Q: What does LDA give for wurtzite AlN doped with 4.17% B on the cation sites (ε = +3% (biaxial), (0001) film, Al$_{46}$B$_2$N$_{48}$ SQS supercell, collective wurtzite-to-wurtzite inversion via the layered-hexagonal geometry)?
A: The spontaneous polarisation along c, taken as half the switched charge is 123.0 μC cm⁻².

Task: estimate the r2SCAN+rVV10 result for wurtzite Ga0.75Sc0.25N with Y on 2.08% of the cation sites (stress-free, one quasi-random Ga35Sc12YN48 cell, uniform polarization reversal through the layered hexagonal structure).
Answer: spontaneous polarisation along c, taken as half the switched charge 119.9 μC cm⁻², average relative displacement of anions and cations on polarization reversal 1.209 angstrom and effective charge of an anion over its travel -3.00 e

Task: estimate the r2SCAN result for wurtzite AlN with B on 8.33% of the cation sites ((0001) film at +1% biaxial strain, one quasi-random Al44B4N48 cell, uniform polarization reversal through the layered hexagonal structure).
Answer: spontaneous polarisation along c, taken as half the switched charge 134.1 μC cm⁻²

Task: estimate the LDA result for wurtzite GaN doped with 16.7% Sc on the cation sites (ε = -1% (biaxial), (0001) film, Ga$_{40}$Sc$_8$N$_{48}$ SQS supercell, collective wurtzite-to-wurtzite inversion via the layered-hexagonal geometry).
Answer: spontaneous polarisation along c, taken as half the switched charge 133.1 μC cm⁻²

Task: estimate the PBEsol result for wurtzite Al0.75Sc0.25N with Y on 8.33% of the cation sites ((0001) film at 0% biaxial strain, one quasi-random Al32Sc12Y4N48 cell, uniform polarization reversal through the layered hexagonal structure).
Answer: spontaneous polarisation along c, taken as half the switched charge 107.0 μC cm⁻²

Q: What does LDA give for wurtzite Al0.67Sc0.33N with Ga on 16.7% of the cation sites ((0001) film at +3% biaxial strain, one quasi-random Al24Sc16Ga8N48 cell, uniform polarization reversal through the layered hexagonal structure)?
A: The spontaneous polarisation along c, taken as half the switched charge is 86.6 μC cm⁻².

Task: estimate the LDA result for wurtzite AlN with Gd on 16.7% of the cation sites ((0001) film at 0% biaxial strain, one quasi-random Al40Gd8N48 cell, uniform polarization reversal through the layered hexagonal structure).
Answer: spontaneous polarisation along c, taken as half the switched charge 122.0 μC cm⁻²

Task: estimate the r2SCAN result for wurtzite AlN doped with 16.7% Y on the cation sites (ε = +1% (biaxial), (0001) film, Al$_{40}$Y$_8$N$_{48}$ SQS supercell, collective wurtzite-to-wurtzite inversion via the layered-hexagonal geometry).
Answer: spontaneous polarisation along c, taken as half the switched charge 114.9 μC cm⁻²